DFT results

formula  symmetry  method  refractive index extrapolated to infinite wavelength  ε_inf  index of refraction n for 589 nm light  optical anisotropy Δn in the long-wavelength limit  optical anisotropy Δn (589 nm)  νd
CsF6KTe  P3  r²SCAN shifted to the HSE06 gap  1.53  2.33  1.54  0.069  0.075  45